Calculated properties

Calculations on a Rh_Al center in corundum (Al2O3) (charge -3, spin 1/2, about C1 symmetry, nucleus: Al with 3 O at 1.78 Å, 2.29 Å from the atom with the most spin) with HSE06 (remark: this charge is never the stable one) yield a quadrupole coupling eQVzz/h of ²⁷Al of 5.98 MHz, a field-gradient asymmetry η of 0.20, a net spin on the atom (in its Voronoi cell) of -0.026 electrons, a net s spin on the atom (in its PAW sphere) of -0.006 electrons, a net p spin on the atom (in its PAW sphere) of -0.007 electrons and a net d spin on the atom (in its PAW sphere) of -0.003 electrons.
With PBEsol on HSE06 geometries, we obtain for H_i-Li_Al in w-AlN (charge 0, spin 1/2, about Cs symmetry, nucleus: Al with 4 N at 1.88 to 1.90 Å, 4.63 Å from the atom with the most spin, mean of 2 alike) a quadrupole coupling eQVzz/h of ²⁷Al of -1.85 MHz and a net spin on the atom (in its Voronoi cell) of 0.004 electrons.